Computed values

Crystal	Space group	Method	Surface energy [J/m²]
W₂V₃C₃(1 1 4) slab	I4/mmm, No. 139	DFT (PBEsol)	2.7
cubic perovskite MoBaO₃(2 1 0) slab	-	DFT (r2SCAN)	1.5